Simulation summary

CoSi2(111) (Si-terminated)/Ru(0001) CSL interface with Mg in place of Co, solute on the most compressed Co site, 1 solute per 0.86 nm², 7:13 surface-cell match, 5.2° rotation, Ru strained 2% and 2% by r2SCAN meta-GGA (remark: not checked against measurements; an idealized interface, with no sites tried inside the Ru; the solute relaxes over 1 Å off that site) => segregation energy from its most stable form, off the lattice sites beside an empty Co site, in bulk CoSi2 (negative if bound) -1.40 eV
W on a Co site at the Σ5 (310)[001] symmetric tilt grain boundary of CaF2-type CoSi2, one impurity atom per 0.89 nm² by r2SCAN meta-GGA (remark: not checked against measurements; a lower, rearranged form isn't counted; the solute relaxes over 1 Å off that site) => segregation energy from its most stable form, off the lattice sites beside an empty Co site, in bulk CoSi2 (negative if bound) (most stable site) -2.17 eV
Ti substituting for Co at the coincidence interface of Si-terminated CoSi2(111) with two sheets of graphene, one solute atom per 1.10 nm², matched at 3:7 surface cells, rotated by 10.9°, graphene strained by 0.1% and 0.1% by rev-vdW-DF2 (remark: not checked against measurements; an idealized interface, with no sites tried inside the graphene; a lower, rearranged form isn't counted) => segregation energy from its most stable form, off the lattice sites beside an empty Co site, in bulk CoSi2 (negative if bound) (most stable site) -0.09 eV